DFT results

BiAsS3 (#62), (0 1 0) slab, t_film = 7.5 Å
functional: HISS
calculated band-gap energy: 2.08 eV